Computed values

Q: What does rev-vdW-DF2 give for CHOH adsorbed on Ir(111) with a precoverage of 2.9 PF$_{3}$ nm⁻² (1.03 nm² of surface per periodic cell) (remark: this method missed its lab check on clean surfaces)?
A: The formation energy (gas-phase references: CH$_{4}$, H$_{2}$O, H$_{2}$) is 0.93 eV and the coverage-induced change in adsorption energy from the clean surface (positive if weaker) is -0.01 eV.